Calculated properties

ordered Sr₀.₅Ca₀.₅CO₃ in #148 was studied in an optimally tuned hybrid with spin-orbit coupling, where its calculated band gap equals 9.37 eV. Within r²SCAN, AlLuNi in #189 is found to have a density of 8.49 g/cm³, an energy above competing phases of 11 meV/atom, a cohesive energy of 4.82 eV/atom and a states at Fermi level of 0.66 per eV per atom.